Computed values

Q: What does DD-r²SCAN give for Ca on Hf's site next to interstitial F in monoclinic HfO2 (space group P21/c) (net spin 1 μB at charge -2 and 0 μB at charge -3, in a metastable form at charge -2) (remark: one charge is never the lowest (negative U); such barriers missed their lab check, and real ones can be far lower)?
A: The classical electron capture barrier at charge -2 from the configuration coordinate diagram is 0.83 eV and the Eb (Marcus), electron capture, q = -2 is 1.03 eV.

Task: estimate the DD-r²SCAN result for Os substituting for Ti in rutile titanium dioxide (space group No. 136) (total magnetic moment 0 μB for q = +4 and 1 μB for q = +3) (remark: an unsure charge correction; depends on the cell's size; from an extrapolated curve; such barriers missed their lab check, and real ones can be far lower).
Answer: classical electron capture barrier at charge +4 from the configuration coordinate diagram 1.23 eV

Task: estimate the HISS result for a Cl–vacancy defect pair (Cl_C–V_Si) in 4H-silicon carbide (space group No. 186) (hk configuration, C(h) and Si(k) sites, total magnetic moment 1 μ_B for q = 0 and 0 μ_B for q = -1) (remark: such barriers missed their lab check, and real ones can be far lower).
Answer: classical electron capture barrier at charge 0 from the configuration coordinate diagram 0.45 eV, Eb (Marcus), electron capture, q = 0 0.45 eV and Marcus-theory energy barrier to hole capture, initial charge -1 1.80 eV

Task: estimate the hybrid DFT (HSE06) result for Ge on Si's site next to a vacancy of O in alpha-quartz SiO2 (space group P3221) (net spin 1 μB at charge +1 and 0 μB at charge 0, in a metastable form at charge +1) (remark: one charge is never the lowest (negative U); the carrier changes its orbital on the way; from an extrapolated curve; such barriers missed their lab check, and real ones can be far lower).
Answer: classical barrier for hole capture at charge state 0 (configuration-coordinate diagram) 0.04 eV

Q: What does hybrid DFT (HSE06) give for N in an interstitial position in bixbyite indium oxide (μ_tot(q = +4) = 1 μB, μ_tot(q = +3) = 0 μB, q = +3 in a metastable atomic configuration) (remark: the same atoms are lower as another defect; from an extrapolated curve; such barriers missed their lab check, and real ones can be far lower)?
A: The classical electron capture barrier at charge +4 from the configuration coordinate diagram is 0.03 eV and the Eb (Marcus), electron capture, q = +4 is 0.04 eV.

Task: estimate the hybrid DFT (HSE06) result for F substituting for O in θ-alumina (space group No. 12) (oxygen site having 3 aluminum neighbours, mean distance 1.79 Å, excess of spin-up over spin-down worth 0 μB at charge +1 and 1 μB at charge 0, charge +1 relaxed to a metastable form) (remark: one charge is never the lowest (negative U); from an extrapolated curve; such barriers missed their lab check, and real ones can be far lower).
Answer: classical electron capture barrier at charge +1 from the configuration coordinate diagram 0.35 eV, Eb (Marcus), electron capture, q = +1 0.36 eV and Marcus-theory energy barrier to hole capture, initial charge 0 1.15 eV